DFT results

hydroxylated (101) face of α-cristobalite SiO2 with 4.9 OH nm⁻² present as single silanols, band of the rock of CH3 bonded to Si (mixed with the antisymmetric Si-C stretch of CH3 bonded to Si; the 3rd highest in wavenumber of 3 such; 2 modes per cell) at the reacting site before the step O-SiMe3* + Sn(NMe2)4 → O-Sn(NMe2)3* + SiMe3(NMe2) (earlier: SiMe3(NMe2) binds at O-H and loses NMe2 as HNMe2), 1.6 nm² cell by r2SCAN+rVV10 (remark: not checked against measurements) → integrated IR absorption intensity per cell, polarised along the surface normal 0.5 km/mol